{"compound": "CdZn2Se3", "space_group": "Imm2", "system": "(010) surface, 12.5 Å film", "method": "PBEsol+D3(BJ)", "γ_surf [J m⁻²]": 0.74}